{"formula": "Mo(110) with half a monolayer of O adsorbed at three-fold hollows in a (2×1) pattern", "case": "C atom (bonded to 2 H and 2 C; C-C 1.52 to 1.53 Å) of intact adsorbed HexSH, coverage 0.89 per nm²", "xc": "r²SCAN+rVV10", "remark": "at best metastable, as a reacted form is lower", "carbon–hydrogen bond length [Å]": 1.10, "height relative to the topmost heavy atom of the surface before adsorption [Å]": 3.5}